| Compound | Symmetry | Case | Functional | Ionization potential [eV] |
|---|---|---|---|---|
| ZnGa2S4 (zinc gallium sulfide) | P-42m, no. 111 | (001) slab | PBEsol | 5.20 |